| Crystal | Space group | Case | Functional | Remark | Result |
|---|---|---|---|---|---|
| 4-atom manganese nucleus on the clean monoclinic HfO<sub>2</sub>(-111) surface | - | most stable structure located, not reacted with the substrate | PBEsol | the same calculation in r2SCAN+rVV10 missed its lab check; rests on an intact structure that is metastable against reacting with the surface; the program warned about an electronic state; its magnetic state differs between methods | energy gain per atom on clustering of isolated adatoms (positive if clustering is favourable) 0.88 eV; detachment energy of one atom to an isolated adatom 1.55 eV |
| clean Mo(110) surface | - | Cl atom (bonded to 3 Mo of the surface) of the adsorbed product of the step HfCl4 → HfCl3* + Cl*, at a coverage of 0.89/nm² | RPBE ΔSCF on r2SCAN+rVV10 geometries | its lab check passed, but had no case like this; the product may have lower forms | Cl 2p3/2 binding energy (referenced to the Fermi level, calibrated to one measured line) 199.42 eV |
| anatase TiO<sub>2</sub>(001) hydroxylated to 4.7 terminal OH groups/nm² | - | C atom (in C5H16NSi, which has no bond to the surface; bonded to 3 H and Si; C-Si 1.85 Å; one of 2 alike) of reacted SiMe3(NMe2) (turned into C5H16NSi (with H from the slab, with no bond to the surface)), at a coverage of 0.78/nm² | PBEsol ΔSCF on r2SCAN+rVV10 geometries | not checked against measurements; the real surface's full reconstruction is left out; other products may be lower | C 1s core-electron binding energy (CEBE) relative to that of C with 3 H and one Si as bonded neighbours in the free Me3SiNMe2 molecule 0.54 eV |
| *CCHCHCCCHO + *O → *CCHCHCCCO + *OH on Rh(211) | - | - | rev-vdW-DF2 | this method missed its lab check | barrier height from the separately adsorbed reactants 1.36 eV |
| alpha-quartz SiO2 | P3221 | C on O's site next to interstitial H, net spin 1 μB at charge 0 and 0 μB at charge -1 | HISS | such values missed their lab check | free-to-bound emission linewidth at 0 K (electron capture in charge state 0) 0.68 eV; spectral width of the emission at T = 0 K (h⁺ capture, initial q = -1) 0.70 eV |
| a-InGaZnO<sub>4</sub> model prepared by cooling at 270 K/ps | - | In atom (bonded to 5 O; 2.67 Å from the defect) at an O vacancy holding one H (charge +1; as H on metal; the missing O was bonded to 2 In and 1 Ga; nearest metals Ga at 1.5 Å, In at 2.2 Å, In at 2.7 Å, Ga at 3.5 Å and Ga at 3.6 Å) | r²SCAN | not checked against measurements; a learned potential made the glass; without the cell's charged background, about 0.2 eV higher per unit of positive charge; with the core hole its sign may differ | initial-state ΔBE(In 1s) vs. the In mean in the defect-free film 0.54 eV; In 1s binding energy shift in the initial-state approximation, relative to the same atom without the defect 0.21 eV |
| Bi impurity at the Σ5 (210)[001] symmetric tilt grain boundary in face-centered cubic Cu | - | 0.86 nm² per solute atom | RPBE | the same calculation in r2SCAN missed its lab check | E<sub>seg</sub>,min (from a bulk Cu substitutional site, negative if bound) -1.12 eV |
| polar Pca2₁ ZrO<sub>2</sub> containing Ba on 3.12% of cation sites together with compensating O-site vacancies on 1.56% of O sites | - | (111) thin film under -1% biaxial strain, one quasirandom Zr<sub>31</sub>BaO<sub>63</sub> supercell | r2SCAN+rVV10 | - | ECN(Ba) 6.9; average first-shell bond length of Ba 2.593 Å; ECN(Zr) 6.6; average first-shell bond length of Zr 2.137 Å; ECN(O) 3.3; average first-shell bond length of O 2.137 Å |
| zinc-blende GaAs | F-43m | B on Ga's site next to a vacancy of Ga, charge -3, Cs symmetry, local vibrational mode: the 2nd highest of 3 | r²SCAN | - | ω<sub>harm</sub> 466 cm-1; harmonic vibrational frequency (64-site supercell, single k-point) 473 cm-1; ω<sub>harm</sub> (defect B: ¹¹B → ¹⁰B) 488 cm-1 |
| clean W(110) surface | - | inhibitor layer of diethyl disulfide (bound by Et2S2 → 2 C2H5S*), 1.48 nm² surface unit cell, packing density 0.7 molecules/nm² | r2SCAN+rVV10 | - | vdW surface coverage fraction 0.27; largest opening diameter 8.9 Å; mean top-atom height of the adsorbed molecules above the surface 4.9 Å |
| cleavage reaction N<sub>2</sub>H<sub>4</sub>(a) → 2 NH<sub>2</sub>(a) on the NH-covered Ru(0001) facet (9.8 NH per square nanometre) | - | surface cell area 1.02 nm² | harmonic transition-state theory on RPBE//rev-vdW-DF2 | the barrier may be too high, as the path starts above the reactants' lowest state; the layer rearranges into a higher form than its reference, and a lower one may exist; any barrier to entering the layer is left out | log10 of the reactive sticking probability at 300 °C, assuming no blocking by the layer -13.2 |
| parallel-plate capacitor of wurtzite-type Al<sub>0.67</sub>Sc<sub>0.33</sub>N(0001) with both Mo(110) plates grounded | - | 6 cation planes thick, ordered alloy with zigzag chains of the rarer cation, bcc Mo strained to fit the film, abrupt single-domain model, planes counted from the interface that the polarization points away from | r2SCAN+rVV10 | not checked against measurements | polar cation–anion off-centring along the film normal in cation layer 1 0.55 Å; polar cation–anion off-centring along the film normal in cation layer 2 0.52 Å; polar cation–anion off-centring along the film normal in cation layer 3 0.52 Å; polar cation–anion off-centring along the film normal in cation layer 4 0.53 Å; polar cation–anion off-centring along the film normal in cation layer 5 0.52 Å; polar cation–anion off-centring along the film normal in cation layer 6 0.55 Å |
| adlayer of Cp on N-terminated ε-TaN(10-11) | - | surface cell area 1.12 nm² | optB88-vdW//rev-vdW-DF2 | not checked against measurements; a forced packing, past saturation | E<sub>form</sub> per adsorbate (mean, 4.5 nm⁻², reference states CH<sub>4</sub>(g), H<sub>2</sub>(g)) 4.99 eV |
| α-aluminium oxide | R-3c, #167 | Rh<sub>Al</sub> defect | r²SCAN | - | nearest-neighbor Rh-O distance (charge state 0) 2.01 Å; distance of the Rh atom from the lattice site, charge 0 0.07 Å; nearest-neighbor Rh-O distance (charge state -1) 2.04 Å; distance of the Rh atom from the lattice site, charge -1 0.02 Å; nearest-neighbor Rh-O distance (charge state -2) 2.13 Å; distance of the Rh atom from the lattice site, charge -2 0.09 Å |
| wurtzite Ga<sub>0.75</sub>Sc<sub>0.25</sub>N doped with 4.17% In on the cation sites | - | cell relaxed to zero stress, single Ga<sub>34</sub>Sc<sub>12</sub>In<sub>2</sub>N<sub>48</sub> SQS, lowest-energy polarization inversion path found with no imposed uniformity, 48 f.u. | HSE06 on r2SCAN+rVV10 geometries | not checked against measurements | energy barrier to polarisation reversal, ΔE<sub>b</sub> 84.4 meV per formula unit |
| HCO* → CH* + O* on the Si-terminated NbSi<sub>2</sub>(10-12) surface | - | - | harmonic transition-state theory on rev-vdW-DF2 | this method missed its lab check on barriers; the surface itself rearranges | log10 of the reverse reaction rate per site in s⁻¹ at unit coverages and 300 °C -6.0 |
| SiClOH* dissociation to OH* and SiCl* on the silicon-terminated hexagonal MoSi<sub>2</sub>(10-11) surface | - | - | harmonic transition-state theory on rev-vdW-DF2 | this method missed its lab check on barriers | lg(k<sub>fwd</sub>/s⁻¹) at 200 °C 10.4; lg(k<sub>fwd</sub>/s⁻¹) at 300 °C 10.9; lg(k<sub>fwd</sub>/s⁻¹) at 400 °C 11.2; log10 of the reverse reaction rate per site in s⁻¹ at unit coverages and 300 °C 8.7 |
| amorphous indium gallium zinc oxide with an atomic ratio of In:Ga:Zn = 3:2:1 | - | O atom (neighbours Ga at 1.81 Å (which has 4 O), In at 2.15 Å (6 O), In at 2.16 Å (4 O); 2.86 Å from the defect) at an O vacancy holding one H (charge -1; as H on metal; the missing O was bonded to 2 In, 1 Ga and 1 Zn; nearest metals Ga at 2.1 Å, In at 2.1 Å, Zn at 2.4 Å, In at 2.5 Å and In at 3.6 Å) | r²SCAN | such values missed their lab check; a learned potential made the glass; metals trap two of the electrons, and in HSE06 such forms are almost never as stable as charge +1; includes a lasting rearrangement of the glass | ¹⁷O NMR quadrupolar coupling parameter C_Q 4.97 MHz; electric field gradient asymmetry parameter 0.33 |
| the reaction 1/2 AlH3(N(CH3)3)(g) + 1/2 [IrCl3]2(g) → Ir(s) + 1/2 AlCl3(g) + 1/2 N(CH3)3(g) + 3/2 HCl(g) | - | - | optB88-vdW//rev-vdW-DF2 | this method missed its lab check, putting depositions too far uphill | reaction energy (electronic) -3.21 eV; ΔG<sub>rxn</sub> (200 °C, each gas at 1 bar) -4.20 eV; ΔG<sub>rxn</sub> (300 °C, each gas at 1 bar) -4.39 eV; ΔG<sub>rxn</sub> (400 °C, each gas at 1 bar) -4.58 eV |
| gaseous As(NH2) | - | name: amidoarsenic | binary-encounter-Bethe (BEB) theory on Hartree-Fock orbitals with an ωB97M-V threshold | not checked against measurements; a ground state's spin is unsure | total cross section for ionization by electron impact at 8 eV 0.0334 Å²; total cross section for ionization by electron impact at 10 eV 0.412 Å²; total cross section for ionization by electron impact at 12 eV 0.969 Å²; total cross section for ionization by electron impact at 15 eV 1.96 Å²; total cross section for ionization by electron impact at 20 eV 3.40 Å²; total cross section for ionization by electron impact at 30 eV 5.29 Å² |
| 4H-carborundum | - | Zn<sub>C</sub> defect, 4H, C(h) site, neutral charge state, 2 unpaired electrons | r²SCAN | - | Zn off-centering distance d<sub>off</sub> 0.07 Å |
| decomposition of chemisorbed or physisorbed CH<sub>3</sub> to surface-bound CH<sub>2</sub> and H on Co/Si-terminated CoSi(100) | - | - | RPBE//rev-vdW-DF2 | - | barrier height from the adsorbed reactant to the transition state 0.57 eV |
| free pair of neutral yttrium and ruthenium atoms | - | lowest electronic state found, positive when Ru carries the partial positive charge | scalar-relativistic r2SCAN | - | dipole moment at a separation of 1.3 Å -3.72 D; dipole moment at a separation of 1.4 Å -3.58 D; dipole moment at a separation of 1.5 Å -3.22 D; dipole moment at a separation of 1.6 Å -2.80 D; dipole moment at a separation of 1.8 Å -2.20 D; dipole moment at a separation of 2 Å -2.32 D |
| free pair of neutral phosphorus and scandium atoms | - | lowest state found, E(AB) − E(A) − E(B) | scalar-relativistic PBE0 | not checked against measurements | E<sub>int</sub> at R = 1 Å 74.84 eV; E<sub>int</sub> at R = 1.1 Å 46.87 eV; E<sub>int</sub> at R = 1.2 Å 29.77 eV; E<sub>int</sub> at R = 1.3 Å 19.01 eV; E<sub>int</sub> at R = 1.4 Å 11.79 eV; E<sub>int</sub> at R = 1.5 Å 6.911 eV |